formula, symmetry, theory, remark, result
rock salt LaTe, -, DFT (r2SCAN), -, C12 14.8 GPa; C13 14.8 GPa
W5B21, "P63/m, #176", DFT (r2SCAN), "in the model cell's axes, which needn't be the real crystal's", C12 108 GPa; C13 148 GPa; C33 560 GPa; C44 272 GPa